Formula & Symmetry & Method & Axial thermal expansivity (1/c)(dc/dT) at 300 K from an ML potential [10⁻⁶/K] \\
\hline
MgRh6PbB & F-43m, No. 216 & a learned potential, quasi-harmonic to first order, on a structure that the potential relaxed and DFT didn't & 8.8 \\
Zr5NiBi3 & P6_3/mcm, No. 193 & a learned potential, quasi-harmonic to first order, on a structure that the potential relaxed and DFT didn't & 14.5 \\